{"compound": "PdNb2Se6", "space_group": "C2/m", "method": "rVV10", "B0 [GPa]": 41}